Calculated properties

Calculations on Al3InS6 (R3) with PBEsol yield a heat of formation of -1.0 eV per atom.
With AFQMC, we obtain for CsH$_2$N (P1) a cohesive energy of 2.968 eV per atom.
Calculations on In5Ga2P5As2 (R3m) (+1.5% biaxial strain in the (0001) plane, other dimensions held) with r2SCAN yield a lowest zone-center optical phonon frequency (negative if imaginary) of 31.35 cm^-1.
Calculations on ScNiAl$_2$ (Cmcm) with PBEsol yield a density of electronic states g(E) within roughly 0.2 eV on either side of the Fermi level of 0.432 states/eV per atom, an arithmetic mean of the Voigt and Reuss shear moduli of 68.67 GPa, a polycrystalline Young's modulus (Hill) of 171.3 GPa, a Poisson's ratio (Hill) of 0.248, a longitudinal wave velocity of the polycrystalline aggregate of 6.983 km s⁻¹ and a shear sound speed (polycrystalline) of 4.045 km s⁻¹.
With SCAN0, we obtain for CuInBr4 (I-4) a calculated smallest direct gap of 3.533 eV.
Calculations on W (Pm-3n) with HSEsol+SOC yield a calculated VBM–CBM gap of 0.0 eV. In the lab, it shows a band gap of 0 eV (β, a metal, no gap).
With PBEsol, we obtain for LaCuAs (P$\bar{6}$m2) a cell volume per atom of 21 Å3/atom.
With optB88-vdW, we obtain for NbAsS (Immm) a lowest zone-center optical phonon frequency (negative if imaginary) of -40.97 cm^-1.